In experiments on ZrO2 (phase not stated), the formation enthalpy is -266 kcal/mol. With DFT-r2SCAN, we obtain for cubic ZrO2 (Fm-3m, cubic) a formation energy of -3.75 eV per atom. Calculations on SbZn3 (Pm-3m) (on the lattice of TiZn3) with WC yield a density of states within about 0.2 eV of the Fermi level of 0.301 states/eV per atom.